First-principles data

Q: What does r²SCAN+U+rVV10 give for Co3TeO6 (R3)?
A: The E_form is -1.28 eV atom⁻¹.

Task: estimate the r²SCAN+U result for Cs2 Fe1 O4 (Pnma, orthorhombic) (remark: the magnetic order is undecided).
Answer: maximum magnetic moment on an individual atom 1.43 μ_B, μ_0M_s 0.00 T and E(lowest non-FM order) − E(FM) 0.0 meV per magnetic atom